Crystal & Symmetry & Case & Functional & Nearest-neighbor Sn-Te distance (charge state +2) [Å] & Sn off-site displacement, q = +2 [Å] & Nearest-neighbor Sn-Te distance (charge state 0) [Å] & Sn off-site displacement, q = 0 [Å] \\
\hline
Mg3CdTe4 & P-43m & Sn incorporated on the Mg sublattice, an ordered alloy & DFT-HSE06 & 2.77 & 0.01 & 3.05 & 0.04 \\